{"formula": "reaction Cu(P(CH3)3)(acac)* → Cu(acac)* + P(CH3)3* on Al-terminated θ-CuAl2(001) precovered with 15.9 Al per nm²", "case": "1.83 nm² cell, acac: acetylacetonate", "xc": "rev-vdW-DF2", "Cu-P distance in the transition state (breaking bond) [Å]": 2.73, "magnitude of the transition state's imaginary frequency (rigid slab) [cm-1]": 61, "net Bader charge on the adsorbate in the transition state [e]": -1.72, "zero-point correction to the forward barrier [eV]": 0.01}